First-principles data

1. Cr3Nb2Ta2 in P3m1: DFT-PBEsol near-Fermi-level density of states (DOS, window half-width ≈ 0.4 eV) 0.930 states/eV per atom, Ta4Cr3–Nb4Cr3 mixing energy (P6/mmm endmembers as reference) 0.710 meV atom⁻¹
2. Sn2NbS6 in R-3, 2D sheet, 1L nanosheet: r2SCAN+D3(BJ) near-Fermi-level density of states (DOS, window half-width ≈ 0.2 eV) 0.248 states/eV per atom
3. Sc2CF2 in P-3m1: HSE12s calculated minimum direct energy gap 2.429 eV, directionally averaged hole effective mass (harmonic mean) 1.019 m_e
4. IrTaTi2, (110)-oriented film, ~9 Å thick, outermost Ir replaced by Ni: DFT-PBEsol near-Fermi-level density of states (DOS, window half-width ≈ 0.2 eV) 1.060 states/eV per atom